Computed values

When the reaction C5H14NSi* → CH2* + C4H12NSi* at a full inhibitor layer of (dimethylamino)trimethylsilane (bound by SiMe3(NMe2) → SiC5H14N* + ½ H2; 2.0 per nm²) on clean Mo(110) surface (1.54 nm² periodic slab model) is calculated with optB88-vdW//r2SCAN+rVV10 (remark: r2SCAN+rVV10 missed its lab check on layers' densities and losses; the products may lie far above their lowest places), the reaction energy (to the adsorbed products) is -0.13 eV.

When the reaction [C6H6N]* + HfCl4 → Cl* + [C6H6N]HfCl3 at a full inhibitor layer of aniline (bound by aniline + OH* → C6H6N* + H2O; 4.6 per nm²) on (-111) facet of monoclinic HfO₂ bearing 2.3 terminal and 2.3 bridging hydroxyl (OH) groups per square nanometer (1.31 nm² periodic slab model) is calculated with rev-vdW-DF2//r2SCAN+rVV10 (remark: not checked against measurements), the reaction energy (from the separated reactants to the adsorbed products) is -0.32 eV and the reaction energy (from the separated reactants to the separated products) is 0.31 eV.

When the reaction Si-H* + HfCp(NMe2)3 → Si-Hf(C5H5)(NMe2)2* + HNMe2 (HfCp(NMe2)3 = (cyclopentadienyl)tris(dimethylamido)hafnium) on hydrogen-terminated silicon (110) surface with one H atom on each topmost Si (1.25 nm² periodic slab model) is calculated with r2SCAN+rVV10 (remark: not checked against measurements), the reaction energy (from the separated reactants to the separated products) is 0.19 eV.

We ran r2SCAN+rVV10 on the reaction O-H* + HfCpCl3 → O-Hf(C5H5)Cl2* + HCl (HfCpCl3 = trichloro(cyclopentadienyl)hafnium) on disordered RuO2 layer on Ru(0001), with 3.8 OH per nm² (a model of ruthenium's native oxide) (1.57 nm² cell) (remark: not checked against measurements; one patch of a glass that a learned potential made; other bonds change too) and found that its reaction energy (from the separated reactants to the separated products) is -0.65 eV.

When the reaction Si-H* + RuO4 → Si-(RuO4·H)* on Si₀.₅Ge₀.₅(100)-2×1 surface with one hydrogen atom bonded to each end of every dimer (1.22 nm² periodic slab model) is calculated with HSE06-D3(BJ)//r2SCAN+rVV10 (remark: not checked against measurements; one random arrangement of the alloy), the reaction energy (from the separated reactants to the adsorbed products) is -3.63 eV.

When the reaction Ru(tmm)(CO)3 → Ru(tmm)(CO)2* + CO* (Ru(tmm)(CO)3 = tricarbonyl(trimethylenemethane)ruthenium) at a full inhibitor layer of (dimethylamino)trimethylsilane (bound by SiMe3(NMe2) → SiC5H14N* + H*; 2.7 per nm²), less one molecule per cell, on clean (111) face of CoSi₂ exposing a Si-Co-Si triple layer (1.10 nm² periodic slab model) is calculated with rev-vdW-DF2//r2SCAN+rVV10 (remark: not checked against measurements), the reaction energy (from the separated reactants to the adsorbed products) is -1.45 eV.

When the reaction O-H* + Hf(NMe2)4 → O-Hf(NMe2)3* + HNMe2 (Hf(NMe2)4 = tetrakis(dimethylamido)hafnium) at a full inhibitor layer of aniline (bound by aniline → C6H6N* + H*; 1.4 per nm²) on dried amorphous SiO2, with strained, exposed Si and 1.4 free OH per nm² (1.45 nm² cell) is calculated with r2SCAN+rVV10 (remark: not checked against measurements; one patch of a glass that a learned potential made; the slab has a lower form), the reaction energy (from the separated reactants to the adsorbed products) is -1.73 eV and the reaction energy (from the separated reactants to the separated products) is -1.53 eV.

We ran r2SCAN+rVV10 on the reaction [C2H5S]* + MoCl5 → Cl* + [C2H5S]MoCl4* at a full inhibitor layer of diethyl disulfide (bound by Et2S2 → 2 C2H5S*; 2.8 per nm²), less one molecule per cell, on pristine TiN(100) (1.78 nm² periodic slab model) (remark: not checked against measurements) and found that its reaction energy (from the separated reactants to the separated products) is -0.69 eV.

When the reaction [C5H14NSi]* + HfCp2Me2 → Me* + [C5H14NSi]Hf(C5H5)2Me* (HfCp2Me2 = bis(cyclopentadienyl)dimethylhafnium) at a full inhibitor layer of (dimethylamino)trimethylsilane (bound by SiMe3(NMe2) → SiC5H14N* + ½ H2; 1.9 per nm²) on clean Ru(0001) surface (1.57 nm² periodic slab model) is calculated with rev-vdW-DF2//r2SCAN+rVV10 (remark: not checked against measurements), the reaction energy (from the separated reactants to the adsorbed products) is 0.28 eV.

When the reaction C3H9Si* → CH3* + C2H6Si* at a full inhibitor layer of (dimethylamino)trimethylsilane (bound by SiMe3(NMe2) → SiC3H9* + C2H6N*; 1.2 per nm²) on O-precovered W(110) (θ = 0.5 ML, threefold hollows, 2×1 structure) (1.70 nm² periodic slab model) is calculated with r2SCAN+rVV10 (remark: this method missed its lab check on layers' densities and losses; the products may lie far above their lowest places), the reaction energy (to the adsorbed products) is 0.58 eV.

When the reaction C5H13O2Si* + H* → C3H8 + C2H6O2Si* at a full inhibitor layer of trimethoxy(propyl)silane (bound by Si(nPr)(OMe)3 + H* → SiC5H13O2* + CH4O; 2.0 per nm²) on amorphous WO₃ with an OH density of 4.1 nm⁻², as a model of native W oxide (1.46 nm² periodic slab model) is calculated with r2SCAN+rVV10 (remark: this method missed its lab check on layers' densities and losses; one patch of a glass that a learned potential made), the reaction energy (to the adsorbed products) is 1.74 eV.

We ran r2SCAN+rVV10 on the reaction Mo(C6H6)* + H2 → MoH(C6H6·H)* on hydroxylated monoclinic ZrO2(-111), with 4.5 bridging OH per nm², carrying the product of Mo(C6H6)2 → Mo(C6H6)* + C6H6 (1.33 nm² cell) (remark: not checked against measurements; the precursor's own reaction is doubtful) and found that its reaction energy (from the separated reactants to the adsorbed products) is -0.45 eV.